Simulation summary

crystal & space group & system & theory & remark & barrier to migration parallel to the (001) plane [eV] & 3D migration barrier [eV] & ΔE (true interstitial − most stable form, on a host atom's site) [eV] & activation energy for migration as a true interstitial, with no stop on a host atom's site [eV] \\
\hline
HfB2 & P6/mmm, #191 & interstitial Mg (Mg_i) diffusion & RPBE on r2SCAN geometries & not checked against measurements & 2.72 & 3.23 & 2.24 & 0.48 \\